Computed values

FeB4 (No. 58); GGA-PBEsol; formation energy: -0.2 eV/atom
Sc2InN3, (001) film, about 10 Å thick ({110} on the underlying cubic axes), with Al for the outermost Sc; HSE; calculated smallest direct gap: 0.975 eV
hexagonal WSi2 (P6422), (0001) surface, 4.4 Å film; rVV10 (remark: doubtful: it includes the strain energy of another functional's geometry); surface energy: 2.2 J/m2
TaFeSb (No. 119), V_{Sb}[0], -0.5% biaxial epitaxial strain on (001) (ordered-phase indexing), 24-atom simulation cell, elemental phases as reference; TPSS (remark: doubtful: it includes the strain energy of another functional's geometry); formation energy: 6.0 eV
LaCoSi (No. 129); vdW-DF-C09; magnetic moment: 0.1 μB/atom
(10-10)-oriented B4 MgSe surface, film thickness 14.6 Å; PBEsol+D3; ionization potential: 6.2 eV
Hf3ZrN4 (Pm-3m); r²SCAN; volume: 12 Å³/atom
Mg2MoN2Cl (No. 187), W_{Mo}, 1-in-4 replacement; optB88-vdW (remark: doubtful); density of states within about 0.4 eV of the Fermi level: 0.402 states/eV per atom